DFT results

crystal, symmetry, system, theory, remark, result
bixbyite indium oxide, -, "C_{In}, off-center C at the In(C2) site, vacancy-interstitial-like geometry, charge state +1, defect density 1e20 cm⁻³, electron-phonon scattering not included", PBEsol (partly with r2SCAN force constants) + T-matrix and Boltzmann transport, "the same calculation in r2SCAN missed its lab check on dopants that give free carriers; the defect's scattering is probably a little low; rough, as an atom is too loosely held to be harmonic", average rate of phonon scattering by defects at 0.5 THz from bond-stiffness changes alone 0.29 ns⁻¹; average rate of phonon scattering by defects at 1 THz from bond-stiffness changes alone 5.6 ns⁻¹; average rate of phonon scattering by defects at 1.5 THz from bond-stiffness changes alone 73 ns⁻¹; average rate of phonon scattering by defects at 2 THz from bond-stiffness changes alone 100 ns⁻¹; average rate of phonon scattering by defects at 3 THz from bond-stiffness changes alone 150 ns⁻¹; average rate of phonon scattering by defects at 4 THz from bond-stiffness changes alone 130 ns⁻¹
gas-phase elimination of an atomic chlorine anion from WOCl4(OH2)⁻ to leave WOCl3(OH2), -, -, ωB97M-V//ωB97X-D3(BJ), not checked against measurements, ΔE of dissociation at 0 K 2.52 eV
"P42/nmc-phase HfO2 whose cation sites are 6.25% Bi and whose O sites are 1.56% vacant, the vacancies compensating the dopant", -, "fully relaxed Hf30Bi2O63 supercell, one special quasi-random structure", r2SCAN+rVV10, "not checked against measurements; the tetragonal cell is distorted, and is tetragonal only on average", short lattice constant of the pseudocubic cell 5.091 Å; intermediate pseudocubic lattice parameter 5.101 Å; maximum pseudocubic lattice parameter 5.168 Å
interstitial H near the interface of amorphous Al2O3 on amorphous InGaZn4O7, -, "3.9 Å into the amorphous InGaZn4O7 from interface 2, bonded to 1 O at charge +1, bonded to 1 In + 1 Zn at charge -1, Fermi level at the VBM of amorphous InGaZn4O7, against H2 molecules", HSE, one site in one model; includes a wider rearrangement of the stack; its depth differs with its charge; not checked against measurements, formation energy (q = +1) -2.53 eV
ditantalum nitride, "P-31m, trigonal", cobalt interstitial migration, PBEsol on r2SCAN geometries, not checked against measurements, "migration energy in the (001) plane 1.92 eV; migration barrier in all three dimensions 2.64 eV; solution energy at the highest saddle point, relative to bulk Co 5.39 eV"
HfF4(100), -, "top Hf atom (originally bonded to 6 F) carrying 4 CH3 (the surface has 4 F fewer), 1.52 nm² cell", r2SCAN+rVV10, -, "Bader charge q of the hafnium atom 2.51 e; total Bader charge of the ligands -2.06 e; Δz(Hf), outward positive 0.58 Å; minimum Hf-surface bond length 2.06 Å; remaining back-bond count of the Hf atom to the surface 3"
the aqueous equilibrium [P(OH)4]⁺ ⇌ [PO(OH)3] + H⁺, -, -, PBE0-D3(BJ)/SMD//B3LYP-D4 with no outer waters and a literature proton hydration energy, the same calculation in ωB97M-V/SMD missed its lab check; the method's mean absolute error on like measurements is 4.1 log units, acid dissociation constant (pKa) at 25 °C -9.8
the gas-phase dissociative electron attachment e⁻ + Mn(MeCp)(CO)2 → Mn(MeCp)(CO)⁻ + CO, -, -, PBE0-D3(BJ)//ωB97X-D3(BJ), not checked against measurements; a ground state's spin is unsure, thermochemical threshold Eth(0 K) 0.54 eV
a shorted capacitor of wurtzite Al0.67Sc0.33N (0001) between W(110) electrodes, -, "8 cation planes thick, ordered alloy with zigzag chains of the rarer cation, bcc W strained to fit the film, abrupt single-domain model, planes counted from the interface that the polarization points away from", r2SCAN+rVV10, not checked against measurements, PDOS of cation plane 7 at the Fermi level 0.0091 per eV per cation; PDOS of cation plane 8 at the Fermi level 0.041 per eV per cation
the gas-phase ion-pair formation e⁻ + Si(OMe)2(OtBu) → Si(OMe)2⁺ + OtBu⁻ + e⁻, -, -, B2GP-PLYP-D3(BJ)//ωB97X-D3(BJ), not checked against measurements, thermochemical threshold Eth(0 K) 9.56 eV
H2O adsorbed on α-quartz SiO2(10-10) with 7.6 vicinal silanols per nm², -, "coverage 0.76 per nm², intact", RPA+rSE@PBEsol//r2SCAN+rVV10, the same calculation in CCSD(T)-corrected RPA+rSE missed its lab check, adsorption energy E_ads (negative = exothermic) -0.59 eV
gaseous PtI2, -, name: platinum diiodide, ωB97X-D3(BJ), -, distance from central Pt to ligand I 2.440 Å; iodine–platinum–iodine angle 180 degrees
copper, "Fm-3m, cubic", "isolated 1.24 nm thick (111) slab, 6-atomic-layer slab, ordered H adsorption on the top side at a coverage of 9 × 10¹⁴ atoms/cm²", r²SCAN, not checked against measurements, "E_ads per H atom (vs. ½ H2, negative = exothermic, ZPE excluded) -0.27 eV"
the gas-phase abstraction Si(CH3)3(N(CH3)2) + H → Si(CH3)3(N(CH2)(CH3)) + H2, -, -, r2SCAN-D4//ωB97X-D3(BJ), -, enthalpy change of the reaction at 298 K -68.2 kJ/mol
amorphous InZnO_x (In/Zn = 5/1), -, "O atom (bonded to 1 In and 2 Zn; 3.39 Å from the defect) at an O vacancy (charge +2; the missing O was bonded to 1 In and 2 Zn; nearest metals In at 2.4 Å, Zn at 2.4 Å, Zn at 2.7 Å, In at 3.6 Å and In at 3.7 Å)", HSE06 on r2SCAN geometries, such values missed their lab check; a learned potential made the glass, ¹⁷O quadrupole coupling C_Q (eQV_zz/h) 3.13 MHz
titanium monosilicide, "Pnma, orthorhombic", W_{Si}, r²SCAN, not checked against measurements, "E_f − E_f,min for W sites, Ti-rich limit bounded by zero native defect formation energy 0.00 eV; E_f − E_f,min for W sites, Si-rich limit bounded by zero native defect formation energy 6.08 eV; defect formation energy relative to the lowest-energy W site, with chemical potentials halfway between their extremes 2.57 eV"
the reaction Hdmap* → dmap* + H* on Ni/Si-terminated NiSi(010) (axes b < a < c), -, "Hdmap: 1-dimethylamino-2-propanol, dmap: 1-dimethylamino-2-propoxide", optB88-vdW//rev-vdW-DF2, the same calculation in rev-vdW-DF2 missed its lab check, activation energy from the adsorbed reactant 0.09 eV; energy of the activated complex relative to the reactant in the gas phase -1.32 eV
ferroelectric strontium bismuth tantalate, -, Nb_{Bi}, DD-RSH-CAM, a further charge may be stable, q_max (stable charge states) 2 e; lowest stable charge state 0.00 e
gas-phase reaction e + ZrH2Cl2 → ZrH2Cl + Cl⁺ + 2e, -, -, B2GP-PLYP-D3(BJ)//ωB97X-D3(BJ), not checked against measurements; a structure keeps a stray imaginary mode, thermochemical threshold Eth(0 K) 18.12 eV
wurtzite-type ZnO with sodium substituted on 8.33% and aluminum on 8.33% of the cation sites, -, "zero stress, single Zn40Na4Al4O48 SQS, monodomain state", DFT-LDA, not checked against measurements, stiffness tensor element c11 203 GPa; stiffness tensor element c12 124 GPa; stiffness tensor element c13 110 GPa; stiffness tensor element c33 200 GPa; stiffness tensor element c44 37 GPa
isolated Mg⁰–Ar⁰ atom pair, -, "positive sign corresponds to δ+ on Ar, lowest electronic state obtained", scalar-relativistic r2SCAN, -, dipole moment with the atoms 1.5 Å apart 4.56 D; dipole moment with the atoms 1.6 Å apart 4.64 D; dipole moment with the atoms 1.8 Å apart 4.58 D; dipole moment with the atoms 2 Å apart 4.24 D; dipole moment with the atoms 2.2 Å apart 3.70 D; dipole moment with the atoms 2.4 Å apart 3.05 D
"monoclinic HfO2, space group P21/c, doped with barium (9.38% of cation sites) and containing 4.69% compensating oxygen vacancies", -, "fully relaxed Hf29Ba3O61 supercell, one special quasi-random structure", HSE06 on r2SCAN+rVV10 geometries, not checked against measurements, theoretical E_gap (counting any defect levels) 4.89 eV
OH-terminated amorphous InGaZnO4 (6.9 OH nm⁻²), -, "reaction [C6H6N]* + MoO2Cl2 → Cl* + [C6H6N]MoO2Cl at a full inhibitor layer of aniline (bound by aniline + OH* → C6H6N* + H2O; 4.3 per nm²), A = 1.16 nm², P = 10 Pa", transition-state theory on r2SCAN+rVV10, "not checked against measurements; from a constrained structure, not a true saddle; one patch of a glass that a learned potential made; the slab has a lower form; with estimated vibrations", "Arrhenius Ea of the reaction from the adsorbed state at 400 °C 0.73 eV; log10 of the pre-exponential factor for the reaction from the adsorbed state in s⁻¹ at 400 °C 12.7; log k (base 10, k in s⁻¹) for the surface reaction from the adsorbed state at 400 °C 7.3; log10 of the rate constant of the reverse reaction in s⁻¹ at 400 °C 5.5; log10 of the reactive sticking coefficient at 400 °C -5.6"
Re2Al, "I4/mmm, tetragonal", Al_Re-V_Re pair, PBEsol + transition-state theory with r2SCAN vibrations, the same calculation in r2SCAN missed its lab check on diffusion in compounds; a lower path may exist, "log10 Dd ∥ c (defect diffusivity in cm²/s, T = 300 °C) -38.2"